DFT results

compound	symmetry	method	near-Fermi-level density of states (DOS, window half-width ≈ 0.4 eV) [states/eV per atom]
TaNb<sub>4</sub>VC<sub>3</sub>	P1, no. 1	TM	0.457